Al2In3ScN6 in No. 8
functional: PBEsol
directionally averaged hole effective mass (harmonic mean): 1.179 m0

B4N3P in No. 44
functional: GFN1-xTB (tight binding)
remark: doubtful
electron effective mass: 0.74 m0

W3MoSi8 in C2/m
functional: LAK
average DOS within approximately ±0.4 eV of the Fermi level: 0.085 states/eV per atom

hexagonal close-packed Ti, +1.5% axial strain in the [1-100] direction
functional: PBE
lowest zone-center optical phonon frequency (negative if imaginary): 133.3 cm-1

ordered W0.5Mo0.5O2 in No. 187, (0001) biaxial strain, ε∥ = -3%, ε⊥ = 0
functional: LDA
directionally averaged hole effective mass (harmonic mean): 0.505 m0
strain energy: 50.19 meV per atom
avg. in-plane stress (+ = tension): -25.57 GPa

PdCoGe in No. 156
functional: PW91
net spin moment: 0.34 μB/atom

CrNbN2 in P-6m2
functional: optB88-vdW
net spin moment: 0.18 μB/atom

CdMg2Bi2 in P-3m1
functional: PBEsol
lowest zone-center optical phonon frequency (negative if imaginary): 47.81 cm-1

Fe5Co4Pt2Ni3 in P4mm, +1.5% uniaxial strain along [001]
functional: PBE
average DOS within approximately ±0.4 eV of the Fermi level: 1.004 states/eV per atom
DOS spin polarization near EF: -58.39 %
highest spin moment of any atom: 2.825 μ_B
strain energy: 0.779 meV per atom
uniaxial stress (+ tensile, − compressive): 1.210 GPa

AgYSTe in No. 25
functional: PBEsol
remark: without LO-TO splitting
ω_max(Γ): 325 cm-1

ZB InP, (001) biaxial strain, ε∥ = +2.4%, ε⊥ = 0
functional: PBE
electron effective mass: 0.03 m0
observed: unstrained InP (cubic, F-43m): electron mass = 0.08 m_e

ordered SnS0.5Se0.5 in No. 25
functional: optB88-vdW
theoretical band gap Eg: 0.00 eV